DFT results

According to RPBE//rev-vdW-DF2, the reaction Al(acac)Cl2* → Al(acac)Cl* + Cl* on Al/Cu-terminated θ-CuAl2(101) (acac: acetylacetonate) (remark: this method puts whole depositions too far uphill) has a reaction energy for separately adsorbed reactants and products of -0.48 eV. According to r²SCAN, a Zn atom (bonded to 4 O; 2.33 Å from the defect) at interstitial H (charge -1; as a hydroxyl; nearest metals Zn at 2.3 Å, In at 2.4 Å, Zn at 2.5 Å, Zn at 2.6 Å and In at 3.1 Å) in amorphous In-Zn oxide (In:Zn = 1:2) (remark: such values missed their lab check; a learned potential made the glass; it may ionize in a larger cell; metals trap two of the electrons, and in HSE06 such forms are almost never as stable as charge +1; includes a lasting rearrangement of the glass) has a C_Q(⁶⁷Zn) of -11.6 MHz and a quadrupole asymmetry parameter η of 0.79. According to TASK, N on O's site near the interface of amorphous SiO2 on β-Ga2O3(-201) (site 3.1 Å deep in the β-Ga$_2$O$_3$ layer from interface 1) (remark: one site in one model; the same calculation in HSE06 missed its lab check) has an ε(+1/0) above the β-Ga$_2$O$_3$ valence band maximum of 0.28 eV and an ε(0/-1) above the β-Ga$_2$O$_3$ valence band maximum of 0.91 eV. At the HSE06 level, Sr incorporated on the La sublattice complexed with Zr incorporated on the La sublattice in A-La$_2$O$_3$ (ground-state configuration in each charge state) (remark: not checked against measurements) shows an algebraically smallest eigenvalue of P$_{ij}$, the elastic dipole tensor, in the 0 charge state (positive if the crystal expands) of -7.9 eV, an intermediate eigenvalue of the elastic dipole tensor in charge state 0 (positive for lattice expansion) of -3.6 eV and a maximum eigenvalue of the elastic dipole tensor P$_{ij}$ for q = 0 (positive = expansive) of -1.7 eV.